Calculated properties

r²SCAN+rVV10 gives O-exchanged, initially bare ZrN(100) (7.2 N nm⁻² replaced) (in-plane supercell area: 0.84 nm2) (remark: from a provisional projection) a mean O-Zr ICOHP (added O bonded to 5 Zr) of -2.68 eV and a mean O-Zr bond order ICOBI (added O bonded to 5 Zr) of 0.35.